Q: What does rev-vdW-DF2 give for the reaction Ru(acac)2(CO)2* + O* → Ru(acac)2(CO)* + CO2* on Ru(0001) precovered with 7.5 O per nm² (1.59 nm² cell, acac: acetylacetonate) (remark: this method missed its lab check on clean surfaces' barriers; only an estimate, as no saddle converged; the clean surface's cell may differ in width; the clean surface's value is doubtful)?
A: The transition-state energy relative to that on the clean surface, both referenced to the gas phase is 2.25 eV.